Computed values

wurtzite AlN, B-vacancy pair (B(Al)–V(N)), charge +2, spin 1/2, about Cs symmetry, nucleus: N with 4 Al at 1.85 to 1.92 Å, 1.85 Å from the atom with the most spin, mean of 2 alike / PBEsol on HSE06 geometries / isotropic ¹⁴N hyperfine coupling a 5.56 MHz / axial ¹⁴N hyperfine coupling b (A∥ = a + 2b) 1.47 MHz / quadrupole coupling eQVzz/h of ¹⁴N 0.53 MHz / net spin on the atom (in its Voronoi cell) 0.029 electrons
BN (F4̄3m), antisite B on the N sublattice, charge +3, spin 1/2, about C1 symmetry, nucleus: N with 5 B at 1.58 to 1.71 Å, 1.7 Å from the atom with the most spin / DFT-HSE06 (remark: this charge is never the stable one) / isotropic ¹⁴N hyperfine coupling a 7.39 MHz / axial ¹⁴N hyperfine coupling b (A∥ = a + 2b) 2.34 MHz / quadrupole coupling eQVzz/h of ¹⁴N 2.22 MHz / field-gradient asymmetry η 0.40 / net spin on the atom (in its Voronoi cell) 0.035 electrons / net s spin on the atom (in its PAW sphere) 0.003 electrons